DFT results

According to G0W0 with the Bethe-Salpeter equation (from r2SCAN), O₂Se (P4₂/mbc) has a G0W0-BSE energy of the first direct exciton of 5.06 eV and a calculated exciton binding energy Eb accounted for in the optical band gap of 1.18 eV. At the G0W0 with the Bethe-Salpeter equation (from r2SCAN) level, CFO₃PbRb (P-6m2) shows a G0W0-BSE energy of the first direct exciton of 5.26 eV and a calculated exciton binding energy Eb accounted for in the optical band gap of 0.90 eV. According to G0W0 with the Bethe-Salpeter equation (from r2SCAN), Ge₂O₇Rb₂Si₂ (P-3m1) has a G0W0-BSE energy of the first direct exciton of 5.24 eV and a calculated exciton binding energy Eb accounted for in the optical band gap of 0.88 eV. According to G0W0 with the Bethe-Salpeter equation (from r2SCAN), C₄O₄Zn (C2/m) has a G0W0-BSE energy of the first direct exciton of 2.79 eV and a calculated exciton binding energy Eb accounted for in the optical band gap of 1.56 eV. At the G0W0 with the Bethe-Salpeter equation (from r2SCAN) level, B₄BeLiN₅ (Cmcm) shows a G0W0-BSE energy of the first direct exciton of 5.45 eV and a calculated exciton binding energy Eb accounted for in the optical band gap of 0.82 eV.